At the HSE06 level, trigonal CaIn2Ga2 [No. 164] shows a density of states within about 0.2 eV of the Fermi level of 0.301 states/eV per atom. According to LDA, MnFe2Rh [I4/mmm] has a density of states within about 0.2 eV of the Fermi level of 1.692 states/eV per atom, a mean Fermi velocity of 2.975 10⁵ m/s, a spin polarisation near the Fermi level of -0.84 % and a largest spin moment on one atom of 0.538 μB. At the MS0 level, cubic La7In [No. 225] (+4.5% strain along [110], no Poisson relaxation) shows a density of states within about 0.2 eV of the Fermi level of 1.333 states/eV per atom, an energy relative to the unstrained cell of 10.33 meV/atom and a uniaxial stress, positive in tension of 2.179 GPa. At the PBEsol+SOC level, tetragonal TiMoCo6 [No. 123] (keeping the TiMoRu6 lattice) (remark: doubtful) shows a density of states within about 0.2 eV of the Fermi level of 1.090 states/eV per atom, a largest spin moment on one atom of 1.043 μB and a largest orbital moment on one atom, in size of 0.070 μB. According to HSE06, Ti5MoAu2 [P-4m2] has a density of states within about 0.2 eV of the Fermi level of 0.571 states/eV per atom. According to WC, Hf2Mo3Pt [R-3m] (on the lattice of Hf2Ta3Pt) has a density of states within about 0.2 eV of the Fermi level of 1.135 states/eV per atom. According to r²SCAN, rhombohedral LaPd2Sb [No. 166] has a density of states within about 0.2 eV of the Fermi level of 0.358 states/eV per atom, a mean Fermi velocity of 6.586 10⁵ m/s, a Drude plasma energy (mean over directions) of 4.510 eV, a Drude plasma energy (in the basal plane) of 4.969 eV, a Drude plasma energy (along c) of 3.411 eV and a resistivity times mean free path, ρλ (mean over directions) of 17.63 10⁻¹⁶ Ω m². At the LDA level, CoSc3N [Pm-3m] shows a density of states within about 0.2 eV of the Fermi level of 1.249 states/eV per atom and a largest spin moment on one atom of 0.000 μB.